First-principles data

Within rev-vdW-DF2, SnNbMoSe6 (P3m1) is found to have a volume per atom of 22.6 Å³ per atom.

Ni₃CoSi₈ (#47) (-2% biaxial strain in the (001) plane) was studied in PET-MAD-S 1.6 (machine-learned potential), where its volume per atom equals 12.4 Å³ per atom.

Within EAM (force field), NiPdFe₂ (#156) (at 15 GPa) is found to have a volume per atom of 11.4 Å³ per atom.

Within DFT-PBE, Hf4Ni4Si7 (I4/mmm) is found to have a volume per atom of 14.1 Å³ per atom.

Within PET-OMat-S+D3(BJ) (machine-learned potential), Al₃Ga₃P₅As (#156) (+0.5% biaxial strain in the (0001) plane) is found to have a volume per atom of 20.8 Å³ per atom.

CuPt-ordered AlGaAs₂ was studied in DFT-PBE, where its volume per atom equals 23.7 Å³ per atom.

VRuLa₂O₆ (#123) was studied in MACE-MPA-0 (machine-learned potential), where its volume per atom equals 12.5 Å³ per atom.

Within PET-MAD-S 1.6 (machine-learned potential), In5GaAl2N6Sb2 (Pm) is found to have a volume per atom of 17.1 Å³ per atom.